We ran PBEsol ΔSCF on r²SCAN+rVV10 geometries on a surface Si atom (bonded to 3 Si, and to O of the adsorbate; 0.7 Å below the adsorbate-free surface's top heavy atom) beside intact adsorbed SOCl2 on p(2×2) asymmetric-dimer reconstruction of clean Si(100) (adsorbed at an areal density of 0.85/nm²) (remark: its lab check passed, but had no case like this; at best metastable, as a reacted form is lower; a bond of the surface opens) and found that its silicon 2p3/2 ionisation energy referred to the adsorbate-free surface's vacuum level after calibration against a single measured line is 105.36 eV and its Si 2p3/2 core-level shift with respect to the substrate line is 1.02 eV.

We ran HSE06 on r²SCAN geometries on a Zn atom (with a share of the trapped electrons; neighbours O at 2.04, 2.07 and 2.11 Å; nearest metal Zn at 2.67 Å; 1.57 Å from the defect) at an O vacancy holding one H (charge -1; as H on metal; the missing O was bonded to 1 Ga and 2 Zn; nearest metals Zn at 1.6 Å, Zn at 1.7 Å, Zn at 2.1 Å, Zn at 2.2 Å and Zn at 3.3 Å) in amorphous In-Ga-Zn oxide (In:Ga:Zn = 1:1:4) (remark: such values missed their lab check; a learned potential made the glass; it may ionize in a larger cell; metals trap two of the electrons, and in HSE06 such forms are almost never as stable as charge +1; includes a lasting rearrangement of the glass) and found that its electric quadrupole interaction constant C_Q(⁶⁷Zn) is -13.0 MHz and its EFG tensor asymmetry is 0.71.

We ran PBE0-D3(BJ) on gaseous SiMe3(SiH3) and found that its R(Si-C), central atom-ligand is 1.878 Å, its Si-Si distance (centre to ligand) is 2.347 Å and its IAO atomic charge at the Si centre is 0.90 e.

When an O atom (neighbours Ga at 1.87 Å (which has 4 O), Ga at 1.89 Å (4 O), Zn at 1.94 Å (4 O); 2.47 Å from the defect) at an O vacancy (charge +1; the missing O was bonded to 1 In, 1 Ga and 1 Zn; nearest metals Ga at 1.7 Å, Zn at 1.9 Å, In at 2.1 Å, Zn at 3.3 Å and In at 3.4 Å) in amorphous In-Ga-Zn oxide (In:Ga:Zn = 2:1:2) is calculated with r2SCAN meta-GGA (remark: not checked against measurements; a learned potential made the glass; this form is never the stable one in HSE06), the ¹⁷O isotropic hyperfine coupling constant is -66.0 MHz, the smallest-magnitude principal value of the ¹⁷O hyperfine tensor is -57.2 MHz, the ¹⁷O HFC tensor principal value of intermediate magnitude is -57.3 MHz and the ¹⁷O hyperfine principal value (largest in magnitude) is -83.4 MHz.

We ran ωB97M-V//ωB97X-D3(BJ) on the gas-phase dissociation Co(MeCp)2⁻ → Co(MeCp)⁻ + MeCp (remark: not checked against measurements) and found that its dissociation energy at 0 K is 3.71 eV.

We ran RPBE on rescaled rev-vdW-DF2 geometries on the Ta_Rh defect 4.3 Å beneath the Al/Rh-terminated (110) surface of RhAl (remark: the same calculation in rev-vdW-DF2 missed its lab check on pure metals) and found that its Ta_Rh defect formation energy with chemical potentials from solid Ta and solid Rh is 3.43 eV.

When a Ti atom (bonded to 4 N at 1.98 to 2.11 Å and 1 O at 2.22 Å; 3.4 Å from the defect's centre; in the electrode's outer plane against the amorphous HfO2) at Al on N's site (2.3 Å into the amorphous HfO2 from the electrode's outer plane) in a stack of junction of amorphous HfO2 and amorphous SiO2 between TiN(001) slabs with its oxygen content raised by 1.7 atoms per square nanometer is calculated with PBEsol ΔSCF on r²SCAN geometries (remark: atoms' shifts narrowly missed their lab check; one small model of the interface; includes a wider rearrangement of the stack; atoms move off their sites), the Ti 2p binding energy shift with respect to the same atom without the defect is -0.58 eV, the Ti 2p ΔBE, initial-state part (with defect minus without, same atom) is -0.64 eV and the final-state contribution to the Ti 2p core-level shift relative to the same atom without the defect is 0.06 eV.

When LiTaO3 (#161) (LiNbO3-type, (0001)[-1100] shear, other stress components relaxed) is calculated with r2SCAN meta-GGA (remark: past the first instability in r2SCAN), the strain normal to the shear plane at 17.5% shear strain is 2.6 %, the strain normal to the shear plane at 18.4% shear strain is 2.9 %, the strain normal to the shear plane at 19.2% shear strain is 3.2 %, the strain normal to the shear plane at 21% shear strain is 3.8 % and the strain normal to the shear plane at 24.5% shear strain is 5.4 %.

We ran ωB97M-V//PBE0-D3(BJ) on the gas-phase reaction SiMe3(hmds) → SiMe3 + hmds (hmds: bis(trimethylsilyl)amido) (remark: not checked against measurements) and found that its enthalpy of bond dissociation at 298 K is 465.5 kJ/mol, its ΔG_rxn at 298 K and 1 bar is 395 kJ/mol, its ΔG_rxn at 500 K and 1 bar is 347 kJ/mol and its ΔG_rxn at 700 K and 1 bar is 300 kJ/mol.

When the complex stacking fault on (1 1 1) with displacement vector 1/6[1 1 -2] in L12 Al3Lu is calculated with LAK + Landauer transport (remark: the same calculation in r2SCAN missed its lab check on pure metals' clean boundaries), the specific resistance is 1.03 fΩ m², the average reflection probability R is 35.8 % and the specific Landauer conductance (per unit area) is 0.3465 ×10¹⁵ S/m².

We ran HSE06 on r²SCAN geometries on a Ga atom (bonded to 4 O; 3.87 Å from the defect) at interstitial H (charge -1; as H on metal; nearest metals Ga at 1.6 Å, In at 2.5 Å, In at 2.5 Å, Zn at 2.6 Å and Ga at 2.6 Å) in amorphous InGaZnO4 with a low mass density of 5.53 g cm⁻³ (remark: such values missed their lab check; a learned potential made the glass; usually not the lowest form at this charge) and found that its quadrupole interaction constant C_Q of the ⁷¹Ga nucleus is 21.0 MHz.

We ran binary-encounter-Bethe (BEB) theory on Hartree-Fock orbitals with an ωB97M-V threshold on gaseous ZrCp2 (name: bis(cyclopentadienyl)zirconium) (remark: not checked against measurements; Hartree-Fock's electronic state may differ from DFT's) and found that its total electron-impact ionization cross section at the peak is 27.7 Å² and its electron ionization (EI) cross-section peak energy is 69 eV.

We ran ωB97M-V/SMD//B3LYP-D4 with no outer waters and a literature proton hydration energy on the aqueous equilibrium [Ru(NH3)3(H2O)3]²⁺ ⇌ [Ru(NH3)3(OH)(H2O)2]⁺ + H⁺ (remark: this method missed its lab check; the method's mean absolute error on like measurements is 4.1 log units) and found that its dissociation constant (pKa, 25 °C) is 13.3 and its Δ_rG⦵(25 °C) is 75.7 kJ/mol.

When a free-standing rutile (P42/mnm) TiO2(101) slab with 6 cation layers (cell: 2×1, cell area: 50 Å², HF uptake: 2 per face per cell) is calculated with one-shot HSE06 on r²SCAN+rVV10 orbitals and geometries (remark: not checked against measurements), the E_surf (mean of both faces, relative to the crystal and free HF at 0 K) is -0.02 J/m² and the ΔE_ads per HF vs. the bare slab (exothermic if negative) is -1.756 eV.

When a V_O–Cl complex near the a-Al2O3/bixbyite In2O3(001) interface (in bixbyite In2O3, 4.7 Å from interface 1) is calculated with HISS (remark: one site in one model; not checked against measurements), the chlorine binding energy (positive when bound, relative to the free atom) for a charge-conserving reaction at q = +1 is 2.96 eV, the BE w.r.t. free Cl atom (E_F at bixbyite In2O3 VB edge, positive = bound) is -0.35 eV, the energy gain on capture of a neutral Cl atom from vacuum (Fermi level at the gap centre of In2O3 in the bixbyite structure, positive if exothermic) is 1.43 eV and the E_bind(Cl) (isolated-atom reference, exothermic positive, E_F = E_CBM of bixbyite In2O3) is 2.80 eV.

When atomic Zn adlayer on Ni(111) (0.85 nm² surface supercell) is calculated with optB88-vdW//rev-vdW-DF2 (remark: not checked against measurements), the mean energy of adsorption per adsorbed species at 1.2 nm⁻² (more negative = stronger binding, zero = unbound) is -1.49 eV, the mean energy of adsorption per adsorbed species at 11.8 nm⁻² (more negative = stronger binding, zero = unbound) is -1.60 eV, the mean energy of adsorption per adsorbed species at 14.2 nm⁻² (more negative = stronger binding, zero = unbound) is -1.61 eV, the mean energy of adsorption per adsorbed species at 16.5 nm⁻² (more negative = stronger binding, zero = unbound) is -1.56 eV and the mean energy of adsorption per adsorbed species at 18.9 nm⁻² (more negative = stronger binding, zero = unbound) is -1.53 eV.

When the reaction cyclo[CCHCHCHCH]* → CHCHCHCHC* on Si-terminated tetragonal MoSi2(112) is calculated with RPBE//rev-vdW-DF2 (remark: the barrier may be too low, as DFT didn't follow the whole path), the forward barrier E_a,fwd, referenced to the adsorbed reactant is 0.84 eV.

When the gas-phase dissociative electron attachment e⁻ + Sn(vinyl) → Sn + C2H3⁻ is calculated with r²SCAN-D4//ωB97X-D3(BJ) (remark: not checked against measurements; an atom's spin-orbit lowering may be too small), the 0 K thermochemical threshold energy is 2.04 eV.

When interstitial C adjacent to the F interstitial (C_i–F_i) in 4H-SiC (4H polytype, charge -2, spin 1/2, about Cs symmetry, nucleus: Si with 5 C at 1.90 to 1.93 Å, 1.93 Å from the atom with the most spin) is calculated with PBEsol on HSE06 geometries (remark: the isotropic part lacks core polarization), the isotropic part of the ²⁹Si hyperfine tensor is 22.1 MHz and the anisotropic HF interaction constant b for ²⁹Si (defined by A∥ = a + 2b) is -2.71 MHz.

When a substitutional Sn impurity (Sn_C) in cubic diamond (C) (charge-state-specific ground-state geometry) is calculated with DD-r²SCAN, the defect relaxation volume for q = 0 is 16.7 Å³, the slope of the defect formation energy versus biaxial strain in the (001) plane (tensile positive) for charge state 0 is -874 meV/% and the strain derivative of the defect formation energy under uniaxial tension along [110], charge state 0 is -433 meV/%.

When interstitial H in zinc-blende ZnS (F-43m) (in the lowest form on its migration path) is calculated with HSE06 hybrid DFT (remark: not checked against measurements), the minimum eigenvalue of the elastic dipole tensor P(q = -1), electron chemical potential at the VBM (positive for a defect that expands the host) is 0.5 eV, the intermediate principal value of the elastic dipole tensor (positive = expansive) for charge state -1, Fermi level at the VBM is 1.9 eV and the most positive principal value of the elastic dipole tensor for charge state -1, Fermi level pinned at the VBM (positive for an expansive defect) is 2.9 eV.

When the etch step (*N)3SiF + HCl(g) → (*N)2SiClF + *NH (HCl breaking the Si-N back bond) on amorphous Si3N4 with F and NH surface densities of 4.3 and 4.3 nm⁻², respectively (Si site, starting coordination 1 F (1.58 Å) + 3 N (1.73, 1.77, 1.80 Å), rupture of the 1.77 Å bond, lateral cell area 1.16 nm²) is calculated with r²SCAN+rVV10 (remark: its edge-sharing tetrahedra may be unusually reactive; one patch of a glass that a learned potential made; one site of one small amorphous model; the surface is metastable, as it has a lower form), the r(Si–Cl) (newly formed bond, product) is 2.05 Å and the r(N–H) (newly formed bond, product) is 1.00 Å.

When SrAg5 (P6/mmm) is calculated with TASK (remark: not checked against measurements), the Sharvin conductance per unit area through the (0001) plane is 0.776 ×10¹⁵ S/m², the Sharvin conductance per unit area through the (10-10) plane is 0.491 ×10¹⁵ S/m², the Sharvin conductance per unit area through the (11-20) plane is 0.499 ×10¹⁵ S/m², the Sharvin conductance per unit area through the (10-11) plane is 0.680 ×10¹⁵ S/m² and the ballistic conductance per area, mean over all planes is 0.606 ×10¹⁵ S/m².

We ran HSE06 hybrid DFT on polar orthorhombic (Pca21) HfO2 with Al on 6.25% of the cation sites and compensating vacancies on 1.56% of the O sites, with the dopants filling adjacent cation planes in turn, normal to the polar phase's b axis (stress-free, Hf30Al2O63 cell) (remark: not checked against measurements) and found that its cell parameter a is 5.256 Å, its b is 5.018 Å and its c is 5.063 Å.